Task: estimate the r2SCAN+rVV10 with independent particles and HSE06's gap result for DyHS in P4/nmm.
Answer: spread of the onset of absorption between polarisations 0.16 eV, electronic permittivity by independent particles 7.12, limiting solar efficiency of a film 500 nm thick 8.8 % and absorption coefficient at 589 nm 1.20 per μm

Q: What does Boltzmann equation in r2SCAN+U give for O6Si2W in C2/c (remark: without scattering by spins)?
A: The ratio of the best direction's lattice thermal conductivity to the worst's at 300 K by the Boltzmann equation in r2SCAN+U is 1.83, the lattice thermal conductivity in its worst direction at 300 K by the Boltzmann equation in r2SCAN+U is 4.22 W/(m K) and the mean lattice thermal conductivity in r2SCAN+U at 300 K is 5.69 W/(m K).

Q: What does HSE06 give for MgAl2SiAs4 in I-42m?
A: The net moment is 0.00 μB per atom.

Task: estimate the r2SCAN result for Ca4InO5 in I4/m.
Answer: computed band gap 0.00 eV

Q: What does HSE06 give for ordered CsCdIn0.5Al0.5Te3 in C2?
A: The net moment is 0.00 μB per atom.

Task: estimate the r2SCAN, with independent particles result for Ta3Bi in P4/nmm.
Answer: film's extinction coefficient k at 193 nm 2.86, film's refractive index n at 193 nm 1.58 and thickness for an optical density of 3 at 193 nm 37 nm

Task: estimate the HSE06+D3 result for MgGe4S2 in R-3m.
Answer: net moment 0.00 μB per atom

Q: What does r2SCAN give for a (112)-oriented surface of Lu6N4Rh in I4/mmm?
A: The work function is 2.73 eV.

Task: estimate the r2SCANh result for GaLiO6Ti2 in R3.
Answer: static permittivity 22.4

Task: estimate the r2SCAN result for a (100)-oriented surface of cristobalite-type phosphoryl nitride in I2_12_12_1.
Answer: ionization potential 8.71 eV

Task: estimate the r2SCAN result for AlO6RhSr2 in Cm (remark: the magnetic order is undecided).
Answer: largest atomic moment 0.91 μB, magnetisation 0.00 T, size of the spin polarisation at Fermi level 0.00 % and lead of parallel spins over the best other order -1 meV per magnetic atom

Task: estimate the r2SCAN result for orthorhombic CaNbO3.
Answer: phonon-limited resistivity at 300 K along the best direction in r2SCAN 20.77 μΩ cm

Q: What does r2SCAN give for Ag10In6P7 in P-4m2?
A: The bulk modulus is 75 GPa.

Q: What does r2SCAN+U give for Ni3O8Pb2 in C2/m?
A: The net moment is 0.00 μB per atom.

Q: What does perturbation theory (r2SCAN) give for ordered Cu3Ta0.5Nb0.5Te4 in F-43m (temperature: 900, bands: hse06, carriers: electrons, doping: 19)?
A: The electronic permittivity, as AMSET was given it is 8.7.

Q: What does r2SCAN give for AgAl4Ga3S12Tl2 in P1?
A: The energy of formation is -0.96 eV per atom.

Task: estimate the HSE06 result for ScNbO4 in I41md.
Answer: net moment 0.00 μB per atom

Q: What does r2SCAN give for ordered Li2MgGa0.5Al0.5 in R3m?
A: The energy of formation is -0.14 eV per atom.

Task: estimate the PBEsol result for O5Sc4 in I4/m.
Answer: energy of formation -3.34 eV per atom

Q: What does r2SCAN give for FeMnMo6V2 in R3m?
A: The bulk modulus is 197 GPa.

Q: What does r2SCAN+U give for the (001) surface of TiNb6V4O14 in C2/c?
A: The surface energy is 1.58 J/m².

Q: What does r2SCAN give for AlSi in P-1?
A: The net moment is 0.00 μB per atom.

Q: What does r2SCAN give for tungstia in P6?
A: The computed band gap is 2.15 eV.
In experiments on WO3 (phase not stated), the band gap is 2.7 eV (indirect, approximate).

Q: What does r2SCAN+rVV10 give for Sn5Se4S in R3m?
A: The energy of formation is -0.44 eV per atom.